Simulation summary

BaLa3Cr3TiO12 in P2/c, #13 was studied in r2SCAN+U, where its energy above hull equals 14 meV/atom and its density equals 6.58 g/cm³. Within r2SCAN+rVV10 shifted to the HSE06 gap, GaBrF in P-1, #2 is found to have an onset of direct absorption at 1 per μm of 4.51 eV, a calculated onset above band gap of 0.15 eV, an onset of direct absorption at 10 per μm of 4.63 eV, a direct absorption at 589 nm of 0.00 per μm and an efficiency of an ideal solar cell 0.5 μm thick by direct absorption of 0.0 %. Ti2VPd in P4/mmm, #123 was studied in DFT-r2SCAN, where its elastic constant (C11) equals 181 GPa, its elastic constant (C12) equals 118 GPa, its elastic constant (C13) equals 109 GPa, its elastic constant (C33) equals 232 GPa, its elastic constant (C44) equals 69.1 GPa and its elastic constant (C66) equals 57.2 GPa. Within DFT-r2SCAN, RaSc2F8 in C2/m, #12 is found to have a volume of 13 Å³ per atom.